Simulation summary

formula  method  remark  0 K thermochemical limit for the reaction [eV]
gas-phase dissociative electron attachment e⁻ + GeMeF3 → GeMeF2 + F⁻  ωB97M-V//ωB97X-D3(BJ)  not checked against measurements  2.14
electron-impact dissociative attachment of ReF6 gas forming ReF5 and F⁻  ωB97M-V//ωB97X-D3(BJ)  not checked against measurements  0.50